{"formula": "P42/mnm GeO2(110) on F-43m InP(110)", "xc": "r2SCAN+rVV10 with HSE06 band edges", "VBM of the film relative to the substrate [eV]": -1.98, "CBM of the film relative to the substrate [eV]": 0.39}
{"formula": "CoSi contact on ZnSe(110)", "xc": "r2SCAN", "specific interfacial energy [J/m²]": 1.96}